Simulation summary

| Crystal | Symmetry | Functional | V/N [Å^3/atom] |
|---|---|---|---|
| MgGeP2 | I-42d | r2SCAN | 22.1 |
| Al2BaAs2 | P21/c | r2SCAN | 26.3 |
| BeNi2V | P63/mmc | PBEsol | 10.8 |
| NaGdOs3Si3 | P4/nmm | r2SCAN | 17.8 |
| MoV7Ni8Sr2Ba2O32 | P1 | r²SCAN+U | 12.2 |
| TiGeSi | Fdd2 | r2SCAN | 14.9 |
| Zr4NbHgCdTlB8 | P31m | r2SCAN | 13.5 |
| CuZr | P4/nmm | r2SCAN | 17.3 |
| BaNiC2 | P4/mmm | r²SCAN+rVV10 | 20.9 |
| Ti4Si3As5 | P-42m | r2SCAN | 15.9 |
| Hf6Zr7AsN12 | P-6m2 | r2SCAN | 12.4 |
| MoSn15Ge16Si31Br | P1 | r2SCAN | 24.2 |
| Be2NaGe3P7 | Pmmn | r2SCAN | 19.3 |
| LaSn | Cmcm | r2SCAN | 32.3 |
| Sc5PdGe2 | Cmcm | r2SCAN | 20.2 |
| CaIn2Se4 | Cccm | HSE06+D3 | 26.1 |
| Al14Zr4Ba4Te | P2/m | PBEsol | 26.6 |
| Ga3LiAs2S2 | P-4m2 | r2SCAN | 21.4 |
| Li3Ag15IBr17 | P31m | r²SCAN+D4 | 28.3 |
| SnLa2CaO6 | P21/c | r²SCAN+rVV10 | 14.2 |
| AlRhSb | F-43m | PBEsol | 18.7 |
| Al3Fe2 | I4/mmm | r2SCAN | 12.4 |
| Zn12Cd17Rh27V6Ge | Fmm2 | r2SCAN | 15.3 |
| K2CuVTe4 | Fddd | r²SCAN+rVV10 | 32.5 |
| Na2Ti2SbO15P3 | P-1 | r2SCAN | 11.7 |
| CrLiSiO4 | Pnma | r²SCAN+U | 9.6 |
| Y2Zn2S5 | P-4m2 | r2SCAN | 21.1 |
| Al3O7P | C2 | r2SCAN | 12.2 |
| SnPd2Hf2Sb | P-4m2 | r²SCAN+rVV10 | 20.9 |
| DyGeSe3 | R-3 | HSE06+D3 | 25.7 |
| Cu8PbSi3Se12 | P1 | r²SCANh | 21.6 |
| TiCu2F6 | P42/mnm | r2SCAN | 12.3 |